Computed values

* a-InGaZnO$_{4}$ at a low density of 5.24 g/cm³, Ga atom (bonded to 4 O; 3.06 Å from the defect) at interstitial H (charge -1; as H on metal; nearest metals In at 1.9 Å, In at 2.1 Å, Ga at 3.1 Å, Zn at 3.3 Å and Zn at 3.5 Å): r2SCAN meta-GGA (remark: not checked against measurements; a learned potential made the glass; usually not the lowest form at this charge; without the cell's charged background, about 0.2 eV higher per unit of positive charge; with the core hole its sign may differ) initial-state Ga 1s binding-energy shift (relative to its element's mean in the defect-free film) 0.25 eV, initial-state Ga 1s binding-energy shift (relative to the same atom without the defect) 0.02 eV
* Ga$_{2}$O$_{3}$ with an amorphous structure, Ga atom (bonded to 5 O; 3.48 Å from the defect) at an O vacancy (charge +2; the missing O was bonded to 3 Ga; nearest metals Ga at 2.2 Å, Ga at 2.4 Å, Ga at 2.7 Å, Ga at 3.4 Å and Ga at 3.5 Å): r2SCAN meta-GGA (remark: not checked against measurements; a learned potential made the glass; without the cell's charged background, about 0.2 eV higher per unit of positive charge; with the core hole its sign may differ) initial-state Ga 1s binding-energy shift (relative to its element's mean in the defect-free film) 0.01 eV, initial-state Ga 1s binding-energy shift (relative to the same atom without the defect) -0.01 eV
* amorphous InGaZnO_x (In/Ga/Zn molar ratio 1/3/2), Ga atom (bonded to 4 O; 3.46 Å from the defect) at an O vacancy (charge 0; the missing O was bonded to 3 Ga; nearest metals Ga at 1.4 Å, Ga at 1.7 Å, Ga at 2.1 Å, Ga at 3.5 Å and Ga at 3.5 Å): r2SCAN meta-GGA (remark: not checked against measurements; a learned potential made the glass; with the core hole its sign may differ) initial-state Ga 1s binding-energy shift (relative to its element's mean in the defect-free film) -0.38 eV, initial-state Ga 1s binding-energy shift (relative to the same atom without the defect) -0.01 eV
* amorphous InGaZnO_x (In/Ga/Zn molar ratio 1/2/1), Ga atom (neighbours O at 1.86, 1.87, 1.88 and 1.93 Å; nearest metal Ga at 2.89 Å; 2.59 Å from the defect) at an O vacancy (charge +2; the missing O was bonded to 1 In and 2 Ga; nearest metals Ga at 2.0 Å, In at 2.4 Å, Ga at 2.6 Å, Zn at 2.6 Å and In at 3.2 Å): r2SCAN meta-GGA (remark: not checked against measurements; a learned potential made the glass; includes a lasting rearrangement of the glass; without the cell's charged background, about 0.2 eV higher per unit of positive charge; with the core hole its sign may differ) initial-state Ga 1s binding-energy shift (relative to its element's mean in the defect-free film) 0.64 eV, initial-state Ga 1s binding-energy shift (relative to the same atom without the defect) 0.33 eV
* amorphous ternary oxide containing gallium and zinc in a mole ratio of 5 to 1, Ga atom (bonded to 5 O; 3.57 Å from the defect) at an O vacancy holding one H (charge -1; as H on metal; the missing O was bonded to 3 Ga; nearest metals Ga at 1.5 Å, Ga at 1.7 Å, Ga at 1.9 Å, Ga at 3.3 Å and Ga at 3.5 Å): r2SCAN meta-GGA (remark: not checked against measurements; a learned potential made the glass; metals trap two of the electrons, and in HSE06 such forms are almost never as stable as charge +1; without the cell's charged background, about 0.2 eV higher per unit of positive charge; with the core hole its sign may differ) initial-state Ga 1s binding-energy shift (relative to its element's mean in the defect-free film) -0.09 eV, initial-state Ga 1s binding-energy shift (relative to the same atom without the defect) -0.15 eV
* amorphous In-Ga-Zn oxide (In:Ga:Zn = 1:4:1), Ga atom (neighbours O at 1.81, 1.81 and 1.90 Å; H at 1.59 Å; nearest metal Zn at 3.11 Å; 1.59 Å from the defect) at an O vacancy holding one H (charge +1; as H on metal; the missing O was bonded to 3 Ga; nearest metals Ga at 1.8 Å, Ga at 2.0 Å, Ga at 2.1 Å, Ga at 2.8 Å and Ga at 3.4 Å): r2SCAN meta-GGA (remark: not checked against measurements; a learned potential made the glass; without the cell's charged background, about 0.2 eV higher per unit of positive charge; with the core hole its sign may differ) initial-state Ga 1s binding-energy shift (relative to its element's mean in the defect-free film) -0.13 eV, initial-state Ga 1s binding-energy shift (relative to the same atom without the defect) 0.15 eV
* amorphous In-Ga-Zn oxide (In:Ga:Zn = 2:1:1), Ga atom (bonded to 4 O; 3.46 Å from the defect) at an O vacancy holding one H (charge +1; as H on metal; the missing O was bonded to 2 In and 2 Zn; nearest metals Zn at 1.8 Å, Zn at 2.0 Å, In at 2.3 Å, In at 2.6 Å and Ga at 3.4 Å): r2SCAN meta-GGA (remark: not checked against measurements; a learned potential made the glass; without the cell's charged background, about 0.2 eV higher per unit of positive charge; with the core hole its sign may differ) initial-state Ga 1s binding-energy shift (relative to its element's mean in the defect-free film) 0.17 eV, initial-state Ga 1s binding-energy shift (relative to the same atom without the defect) 0.06 eV
* amorphous ternary oxide containing indium and gallium in a mole ratio of 1 to 5, Ga atom (bonded to 4 O; to 5 O without the defect; 3.12 Å from the defect) at interstitial H (charge -1; as a hydroxyl; nearest metals Ga at 2.5 Å, In at 2.6 Å, Ga at 2.7 Å, Ga at 3.0 Å and Ga at 3.1 Å): r2SCAN meta-GGA (remark: not checked against measurements; a learned potential made the glass; metals trap two of the electrons, and in HSE06 such forms are almost never as stable as charge +1; without the cell's charged background, about 0.2 eV higher per unit of positive charge; with the core hole its sign may differ) initial-state Ga 1s binding-energy shift (relative to its element's mean in the defect-free film) -0.38 eV, initial-state Ga 1s binding-energy shift (relative to the same atom without the defect) -0.01 eV
* amorphous InGaZnO_x (In/Ga/Zn molar ratio 2/2/1), Ga atom (bonded to 6 O; 3.34 Å from the defect) at interstitial H (charge -1; as a hydroxyl; nearest metals Zn at 2.4 Å, In at 2.7 Å, In at 2.8 Å, Ga at 2.9 Å and In at 3.1 Å): r2SCAN meta-GGA (remark: not checked against measurements; a learned potential made the glass; metals trap two of the electrons, and in HSE06 such forms are almost never as stable as charge +1; without the cell's charged background, about 0.2 eV higher per unit of positive charge; with the core hole its sign may differ) initial-state Ga 1s binding-energy shift (relative to its element's mean in the defect-free film) -0.41 eV, initial-state Ga 1s binding-energy shift (relative to the same atom without the defect) -0.06 eV